## diamond(111) with every top-layer C capped by a single F, etch step (*C)3CF + F(g) → (*C)2CF2 + *C• (F• breaking the C-C back bond), 0.88 nm² surface cell
r2SCAN+rVV10 results
remark: not checked against measurements
initial-state adsorption energy E_ads (negative values indicate binding): -0.10 eV

## hafnium nitride [Fm-3m], freestanding nanowire (growth direction [100], diameter 0.44 nm), 6 atoms per unit cell, composition Hf3N3
r2SCAN results
remark: not checked against measurements; magnetic here, unlike the bulk, perhaps spuriously
formation energy per atom relative to the parent bulk crystal at 0 K: 1.645 eV per atom
excess energy normalized by the nominal surface area at 0 K: 2.54 J/m^2

## amorphous In-Ga-Zn oxide (In:Ga:Zn = 2:1:3), O atom (bonded to 1 In and 2 Zn; 3.89 Å from the defect) at interstitial H (charge -1; as H on metal; nearest metals Zn at 1.6 Å, In at 1.9 Å, In at 3.1 Å, In at 3.3 Å and Zn at 3.5 Å)
r2SCAN results
remark: not checked against measurements; a learned potential made the glass; usually not the lowest form at this charge; without the cell's charged background, about 0.2 eV higher per unit of positive charge; with the core hole its sign may differ
initial-state contribution to the O 1s binding energy shift from the average over O atoms in the defect-free film: -0.53 eV
initial-state O 1s core-level binding energy shift relative to the same atom in the defect-free structure: -0.20 eV

## a single Pt adatom on Mo(110) under 3% of biaxial tension
r2SCAN+rVV10 results
remark: this method missed its lab check on metal adatoms
E_ads (vs. isolated atom, negative = bound): -6.738 eV

## the reaction SiCl2N(CH3)2* → N(CH3)2* + SiCl2* on Co/Si-terminated CoSi2(110)
optB88-vdW//rev-vdW-DF2 results
remark: the same calculation in rev-vdW-DF2 missed its lab check
transition-state energy relative to the adsorbed reactant: 0.66 eV

## titanium disilicide [Fddd], random substitution of titanium by platinum, c = 11.9/100 per lattice site, or 36% relative to Ti sites only, static ions, directional average
PBEsol + Kubo-Greenwood results
remark: many defects may have changed form on relaxing; a cell changed shape, which a film might not allow
electrical resistivity in the T → 0 limit: 217 micro-ohm cm
ratio of residual resistivity ρ0 to defect content: 18 μΩ cm per % of sites

## Ti(N(CH3)2)2Cl2 adsorbed on Al-terminated Al3Ti(110) precovered with 17.9 Ti per nm², surface cell area 1.4 nm²
rev-vdW-DF2 results
remark: the surface itself rearranges; the program warned about an electronic state; the layer rearranges into a lower form than its reference; it may split as it lands
shortest titanium-titanium bond from adsorbate to surface: 2.81 Å
shortest adsorbate-to-substrate C–Ti bond distance: 2.39 Å
shortest adsorbate-to-substrate H–Ti bond distance: 2.09 Å
shortest adsorbate-to-substrate N–Ti bond distance: 2.13 Å
shortest adsorbate-to-substrate Cl–Ti bond distance: 2.41 Å
r_max(Ti–N), adsorbate-internal bonds: 2.35 Å

## single La impurity atom in a borosilicate glass of composition four B to 15 Si, EF at midgap
DD-PBE0 on r2SCAN geometries results
remark: not checked against measurements; the glass is a bond-switching model
ground-state charge state: 1 e

## diamond (space group Fd-3m) doped with 1.56 at.% substitutional bismuth on carbon sites (2.8×10²¹ atoms/cm³), periodic neutral impurities, r2SCAN lattice of the undoped host, spin-orbit coupling neglected
r2SCAN results
remark: not checked against measurements; its carriers are neither clearly free nor bound
doping shift ΔEv of the lowest-energy component of the split VB edge: -1.316 eV
spectral weight in the lowest-energy level arising from valence band edge splitting: 19 %
valence band edge shift due to doping (second split component from the bottom): 0.307 eV
spectral weight w of the second-lowest-lying state split from the VB edge: 75 %

## adsorbed SiHI2 on the Ni-terminated δ-phase Ni2Si(100) slab (lattice parameters b < a < c) with a preadsorbed Cl coverage of 5.7 nm⁻², surface cell area 1.05 nm²
r2SCAN+rVV10//rev-vdW-DF2 results
remark: the same calculation in rev-vdW-DF2 missed its lab check on clean surfaces; an adsorbed state may be short-lived
coverage-induced change in adsorption energy from the clean surface (positive if weaker): 0.91 eV

## amorphous ternary oxide containing gallium and zinc in a mole ratio of 1 to 1, O atom (of a hydroxyl; neighbours Ga at 1.88 Å (which has 4 O), Zn at 1.94 Å (4 O); H at 0.981 Å; 0.98 Å from the defect) at interstitial H (charge +1; as a hydroxyl; nearest metals Zn at 2.3 Å, Zn at 2.3 Å, Ga at 2.4 Å, Zn at 2.5 Å and Ga at 3.0 Å)
LAK on r2SCAN geometries results
remark: such values missed their lab check; a learned potential made the glass
electric quadrupole coupling constant C_Q of the O-17 nucleus: 6.22 MHz
asymmetry parameter of the nuclear quadrupole interaction: 0.86

## CH3CH(CH3)NH2 adsorbed on Al/Cu-terminated η2-CuAl(001) (axes b < c < a)
detailed balance with unit sticking on rev-vdW-DF2 results
remark: this method missed its lab check on binding energies
log10 of the desorption rate constant in s⁻¹ at 200 °C: 2.7
log10 of the desorption rate constant in s⁻¹ at 300 °C: 5.1
log10 of the desorption rate constant in s⁻¹ at 400 °C: 6.8